Computed values

Q: What does LAK on r2SCAN geometries give for an O atom (neighbours Ga at 1.92 Å (which has 5 O), Ga at 1.94 Å (6 O), Ga at 1.96 Å (5 O); 3.09 Å from the defect) at an O vacancy holding one H (charge +1; as H on metal; the missing O was bonded to 3 Ga; nearest metals Ga at 1.7 Å, Ga at 1.8 Å, Ga at 2.4 Å, Ga at 3.0 Å and Ga at 3.1 Å) in amorphous Ga2O3 (remark: such values missed their lab check; a learned potential made the glass; includes a lasting rearrangement of the glass)?
A: The oxygen-17 quadrupolar coupling C_Q is -4.20 MHz and the quadrupole asymmetry parameter η is 0.77.

Task: estimate the RPBE//rev-vdW-DF2 result for Al(acac)(CH3)2/Rh(211) (acac: acetylacetonate) (remark: the same calculation in rev-vdW-DF2 missed its lab check; some starts fell apart, so it may be short-lived).
Answer: adsorption energy E_ads (negative = bound) 0.19 eV and E_form using solid Al and CH4, H2O and H2 gases as references 5.99 eV

Q: What does RPBE ΔSCF on r2SCAN+rVV10 geometries give for a C atom (in C4H9S; bonded to 3 H and C) of reacted BuSH (split into C4H9S (on Mo) and H (on Mo)) on Mo(110) (clean surface) (coverage 0.89 per nm²) (remark: its lab check passed, but had no case like this; other products may be lower; the hole is probably overscreened in this small cell)?
A: The C 1s BE (vs. E_F, one-point calibration to experiment) is 284.83 eV.

Q: What does r2SCAN + Boltzmann transport with a constant relaxation time give for YOsB4 in #55 (r2SCAN structure, axes c < a < b) (remark: this method missed its lab check on Hall coefficients for a constant mean free path)?
A: The ordinary R_H (B ∥ a, B → 0, 295 K) is -5.50 ×10⁻¹⁰ m³/C, the ordinary low-field Hall coefficient R_H for B ∥ b at 295 K (negative for electrons) is -5.69 ×10⁻¹⁰ m³/C, the 295 K low-field ordinary Hall coefficient (B along c, electrons negative, holes positive) is -13.6 ×10⁻¹⁰ m³/C and the orientationally averaged weak-field ordinary Hall coefficient at 295 K is -8.27 ×10⁻¹⁰ m³/C.

Task: estimate the r2SCAN + T-matrix and Boltzmann transport result for N_P in zinc-blende aluminum phosphide in #216 (neutral, 1e20 defects/cm³) (remark: this method missed its lab check).
Answer: lattice thermal conductivity at room temperature with defect scattering from the mass difference only 92.5 W m-1 K-1 and lattice thermal conductivity at room temperature with defect scattering from force-constant changes only 75.3 W m-1 K-1

Q: What does r2SCAN + T-matrix and Boltzmann transport give for La_Si in 4H-silicon carbide (4H polytype, quasi-cubic (k) Si site, charge -1, no free-carrier scattering, 1e20 defects/cm³, averaged over directions) (remark: this method missed its lab check on dopants that give free carriers; the defect's scattering is probably a little low)?
A: The decrease in the lattice contribution to the thermal conductivity at room temperature is 70 % and the defect-induced thermal resistivity at room temperature is 5.4 m K/kW.

Task: estimate the DFT-r2SCAN result for thin melt-quenched TiN film on fcc Ir(111) (layer of 45 atoms per nm², mean of 2 samples, 102 Å² surface cell) (remark: not checked against measurements; a learned potential made the layer; so thin a layer can crystallize, which makes the result depend on the cell).
Answer: k∥-conserving fraction of electron reflection 0.57 and proportion of electrons scattered into another band on reflection 0.44

Q: What does optB88-vdW//rev-vdW-DF2 give for CCHCHCHCH(C)O on Ru(10-15) (remark: the same calculation in rev-vdW-DF2 missed its lab check)?
A: The E_form (ref. CH4(g), H2O(g), H2(g)) is 5.00 eV.

Task: estimate the HSE06 on r2SCAN+rVV10 geometries result for a free-standing (001) film of 6 cation layers cut from polar orthorhombic (Pca21) HfO2 (polar axis c, at +1.5% biaxial strain, bare, faces named by its polarization as cut) (remark: not checked against measurements; the film left that phase as it relaxed, and what it became depends on the search; the k-mesh can miss a band edge).
Answer: ionization energy I at the face with positive polarization charge 7.99 eV, ionisation potential at the negatively polarised face 7.99 eV, E_vac − E_CBM at the positive polar face 2.73 eV, electron affinity of the negative polar surface 2.72 eV and computed band gap E_g (counting any surface states) 5.3 eV

Q: What does r2SCAN+rVV10 give for the reaction Mg(C2H5)* + Cl* → Mg vacancy + MgCl(C2H5)(g) at a top Mg atom (originally bonded to 5 Cl) on (10-14) MgCl2 surface (1.56 nm² cell) (remark: not checked against measurements)?
A: The energy change on desorption of the etch product is 2.88 eV.

Q: What does RPBE give for an O vacancy near the interface of amorphous Al2O3 on amorphous InGaZn4O7 (2.6 Å into the amorphous InGaZn4O7 from interface 2, total charge 0, reaction: the O vacancy + H2 → 2 H on its cations) (remark: one path at one site in one model; not checked against measurements)?
A: The reverse barrier is 1.09 eV.

Task: estimate the DFT-HSE06 result for an O atom (bonded to 3 Al at 1.73 to 1.94 Å; 2.5 Å from the defect's centre; 5.1 Å into the amorphous Al2O3 from the interface) at an O vacancy (charge +2; 5.1 Å into the amorphous Al2O3 from the interface) in a stack of amorphous Al2O3 on amorphous InGaZnO4 (remark: one small model of the interface; includes a wider rearrangement of the stack).
Answer: IAO partial charge on O in the ground state -0.89 e

Task: estimate the DD-PBE0 on HSE06 geometries result for vanadium on a lattice site in Si (silicon) (charge 0, spin 1/2, about D2d symmetry, nucleus: Si with 4 Si at 2.36 Å, 5.94 Å from the atom with the most spin, mean of 4 alike) (remark: the ground state is unsure; sensitive to the k-mesh; the isotropic part lacks core polarization).
Answer: isotropic HFCC of ²⁹Si 2.20 MHz and silicon-29 dipolar hyperfine coupling constant (A∥ − A_iso)/2 0.72 MHz

Task: estimate the HISS result for a Ga dangling bond (backed by two As and one O) with added F near the interface of Al2O3 on cation-terminated In0.5Ga0.5As(001) (0.4 Å into the In0.5Ga0.5As from interface 1, the upper cation-terminated (001) face of In0.5Ga0.5As against Al2O3) (remark: one site in one model; shallow levels aren't counted; a lower structure may be missing).
Answer: charge state stable throughout the band gap of In0.5Ga0.5As 0.00 e

Task: estimate the LC-ωPBE-D3(BJ)/SMD//B3LYP-D4 with no outer waters result for the aqueous conversion of [Mn(NH3)3(H2O)3]²⁺ (octahedral, sextet) to [Mn(NH3)3(H2O)2]²⁺ (trigonal bipyramidal, sextet) (balanced by liquid water) (remark: not checked against measurements).
Answer: ΔG⦵ at 25 °C 4.9 kJ mol⁻¹

Q: What does PBEsol with a finer k-mesh on r2SCAN+rVV10 geometries give for a zero-bias junction of w-Al0.67Sc0.33N(0001) with Ti-terminated TiN(111) on both sides (8 cation planes thick, ordered alloy with zigzag chains of the rarer cation, rock-salt TiN strained to fit the film, abrupt single-domain model, with 2/3 N added for each outermost cation at its top interface) (remark: not checked against measurements; the electrode is strained by up to 5.6%; an electrode reconstructed)?
A: The energy difference between polarization states (up minus down) is -1.88 J m⁻².